Sn5SSeTe3 in Cm, on the lattice of Ge5SSeTe3; DFT-PBEsol (remark: without LO-TO splitting); highest Γ-point phonon frequency 235 cm^-1
SrHN in Cmcm; DFT-PBEsol (remark: doubtful); orientationally averaged electronic relative permittivity εr,∞ 4.508; direction-averaged n(0) 2.123
kesterite-type CZTSe, -2% uniaxial strain along [001]; DFT-r2SCAN; strain averaged over the two transverse directions 0.774 %
LaIrZn intermetallic in P-6m2; DFT-r2SCAN; D(E) averaged from about 0.2 eV below to about 0.2 eV above EF 0.475 states/eV per atom; Drude ħω_p (rms average over x, y and z) 3.382 eV; ωp (basal plane) 3.660 eV; ħω_p,c 2.743 eV; ⟨ρλ⟩ (orientational average) 22.20 10⁻¹⁶ Ω m²; resistivity–mean free path product in the basal plane 19.35 10⁻¹⁶ Ω m²
FrScO2 (francium scandium oxide) in I-42d; AM05; effective mass of electrons 0.32 mₑ
LiICl2 in P6_3/mmc; PBEsol+D4; cell volume per atom 25.6 Å³ per atom
RbMgSbI6 in P312, at 8 GPa; PET-OMAD-S (machine-learned potential); cell volume per atom 32.8 Å³ per atom
Ca2SnF8 (calcium tin fluoride) in C2/m; SevenNet-0 (machine-learned potential); G_Hill 23.64 GPa; polycrystalline Young's modulus (Hill) 62.26 GPa; Poisson's ratio (Voigt–Reuss–Hill average) 0.317; longitudinal wave speed cL in a polycrystal 4.917 km/s; vt (polycrystal) 2.547 km/s; Debye characteristic temperature from elastic data 347.8 K
In2GeTe in I-42d, +1.6% biaxial strain in the (001) plane, other dimensions held; DFT-r2SCAN (remark: without LO-TO splitting); highest Γ-point phonon frequency 232 cm^-1
bismuth tungstate in Aea2, at 6 GPa; DFT-r2SCAN; relative change in volume ΔV/V0 -6.651 %
SrCu2Sn2 intermetallic in C2/m; WC (remark: without LO-TO splitting); highest Γ-point phonon frequency 217 cm^-1
Sc2Te (scandium telluride) in P6_3/mmc; DFT-PBEsol; E_form -0.65 eV per atom
pyrochlore scandium disilicate, -3% biaxial strain in the (111) plane; DFT-r2SCAN (remark: without LO-TO splitting); highest Γ-point phonon frequency 974 cm^-1
SrAlF6 (strontium aluminum fluoride) in Fm-3m, on the lattice of CaAlF6; DFT-HSE06; lowest Γ-point phonon frequency excluding acoustic modes (imaginary reported as negative) -95.99 cm^-1
HfMoSi2C4 in P3m1, +1% biaxial strain in the (0001) plane; DFT-PBEsol (remark: without LO-TO splitting); highest Γ-point phonon frequency 873 cm^-1
YLuAt6 in Amm2; PET-MAD-S 1.6+D3(BJ) (machine-learned potential); E_form -1.37 eV per atom
B3As2Sb in Imm2, -1.2% biaxial strain in the (010) plane; DFT-PBEsol; lowest Γ-point phonon frequency excluding acoustic modes (imaginary reported as negative) 139.4 cm^-1
Zn6SSe2Te3 in P3m1; DFT-r2SCAN; reciprocal of the direction-averaged inverse hole effective mass 0.316 mₑ
ScAgPtZn in F-43m; DFT-r2SCAN; D(E) averaged from about 0.2 eV below to about 0.2 eV above EF 0.473 states/eV per atom; mean Fermi velocity ⟨vF⟩ 6.830 10⁵ m/s; Drude ħω_p (rms average over x, y and z) 6.083 eV; ⟨ρλ⟩ (orientational average) 9.597 10⁻¹⁶ Ω m²
K2Sn2Se5O in P1; DFT-r2SCAN; static εr 11.7
Ge2Sn5Si in Cmm2; DFT-r2SCAN; crystal density 5.023 g cm⁻³; mean nearest-neighbor separation 2.620 Å; a 4.386 Å; b lattice parameter 11.12 Å; lattice constant c 10.40 Å; average distance from Si to its 4 nearest neighbors 2.629 Å
Nb4N5 in I4/m, +1.6% biaxial strain in the (001) plane, other dimensions held; PET-MAD-S 1.6 (machine-learned potential); lowest Γ-point phonon frequency excluding acoustic modes (imaginary reported as negative) 99.41 cm^-1
InB4N5 in Imm2; SevenNet-0 (machine-learned potential) (remark: without LO-TO splitting); highest Γ-point phonon frequency 1084 cm^-1
Pd2Cu3 in C2/m; DFT-PBEsol; compression modulus 182 GPa
SrHg2O3 in Immm; AM05 (remark: doubtful: it includes the strain energy of another functional's geometry); E_form -0.97 eV per atom
HgBe3Se3Te in P3m1; DFT-r2SCAN (remark: without LO-TO splitting); highest Γ-point phonon frequency 528 cm^-1
RbK3Na2As2 in P3m1; WC (remark: doubtful: the gap is so narrow that the bands may be crossed or inverted); theoretical Eg (direct) 0.138 eV
Ti2MnFeRu4 intermetallic in I4/mmm; DFT-r2SCAN; D(E) averaged from about 0.2 eV below to about 0.2 eV above EF 0.546 states/eV per atom; spin polarization near the Fermi level 64.42 %; max. atomic spin moment ms 3.550 Bohr magnetons
Al3GaS4Te2 in Cm; DFT (LDA); D(E) averaged from about 0.2 eV below to about 0.2 eV above EF 0.063 states/eV per atom
Ti6Al2C (titanium aluminum carbide) in Fm-3m; r2SCAN+D3(BJ); cell volume per atom 15.2 Å³ per atom
Ga2TeSe in P4mm; DFT-PBEsol; ⟨ρλ⟩ (orientational average) 11.97 10⁻¹⁶ Ω m²; resistivity–mean free path product in the basal plane 9.993 10⁻¹⁶ Ω m²; out-of-plane (c-axis) ρλ product 19.82 10⁻¹⁶ Ω m²; Poisson's ratio (Voigt–Reuss–Hill average) 0.335; longitudinal wave speed cL in a polycrystal 3.431 km/s; vt (polycrystal) 1.709 km/s
Pb4GeSn3 in Cmm2; DFT-HSE06; cell volume per atom 36.6 Å³ per atom